Crystal	Space group	Method	Result
Y2IrInC	P4/mmm	r2SCAN	total DOS at the Fermi energy calculated with SOC 0.45 per eV per atom
Fe4 P4 Ta5	I4/m	r2SCAN	calculated E_gap 0.00 eV
ScPt2Al2	P21/m	r2SCAN	ε2 at 0.5 eV excluding the intraband (Drude) term 27; ε2 at 0.75 eV excluding the intraband (Drude) term 31; ε2 at 1 eV excluding the intraband (Drude) term 27; ε2 at 1.25 eV excluding the intraband (Drude) term 25; ε2 at 1.5 eV excluding the intraband (Drude) term 25; ε2 at 2 eV excluding the intraband (Drude) term 19
Nb3V2W3	Immm	r2SCAN	stiffness matrix element C44 93.8 GPa; stiffness matrix element C55 68.8 GPa; stiffness matrix element C66 60.7 GPa
LaMg2Cu2	I4/mmm	r2SCAN	closest Cu–Cu contact distance 2.48 Å; closest Mg–Cu contact distance 2.76 Å; closest La–Cu contact distance 3.18 Å
In3Al13S21	Cm	r2SCAN	shear modulus G 19.7 GPa; E-modulus 47.8 GPa; Poisson's ratio σ 0.21; crystal density 2.64 g/cm^3; B 27.9 GPa; universal anisotropy index (5G_V/GR + KV/KR − 6) 0.27
Ba1 Ca2 O7 Ti2	I4/mmm	r2SCAN	energy separation between the two highest valence bands 0.00 eV
Fe1 In1 O3	Pnma	HSE06	calculated E_gap 2.99 eV
Cu2 Rh1 Sr1	Pmmn	r2SCAN	reflectance (λ = 450 nm) 52 %; reflectance (λ = 550 nm) 54 %; reflectance (λ = 633 nm) 51 %; reflectance (λ = 650 nm) 51 %
Ga1 I6 U1	C2/m	r2SCAN+rVV10	hull distance 132 meV per atom; energy of cohesion 2.99 eV per atom; crystal density 5.41 g/cm^3; energy of formation including the spin-orbit interaction -0.771 eV per atom
Cr3 Mg1 O24 S6	P1	r2SCAN+U	electron effective mass me* at 11° to [101] 16 m_e; electron effective mass me* at 17° to [11−1] 39 m_e
Cu2 Fe1 Sc8	C2/m	r2SCAN	shear modulus G 37.2 GPa; E-modulus 95.0 GPa; Poisson's ratio σ 0.28; crystal density 4.10 g/cm^3; B 70.6 GPa; universal anisotropy index (5G_V/GR + KV/KR − 6) 0.29
As4 Ni2 Pd2 Ti2 Zr1	Pm	r2SCAN	worst-axis ρ0λ 172 ×10⁻¹⁶ Ω m²
Ag1 Br6 Cs2 Pu1	P-3m1	r2SCAN+rVV10 shifted to the HSE06 gap	threshold energy for direct absorption of 1 per micrometer 3.63 eV; calculated E_onset − Eg 0.33 eV; threshold energy for direct absorption of 10 per micrometer 5.43 eV; direct absorption coefficient at 589 nm 0.00 per μm; ideal PCE at 0.5 μm absorber thickness (direct transitions only) 0.6 %
Co3 Te4	C2/m	r2SCAN	cell volume per atom 20.4 A^3/atom
Ba3 S7 Sb2	C2/c	r2SCAN+rVV10	energy separation between the two highest valence bands 0.00 eV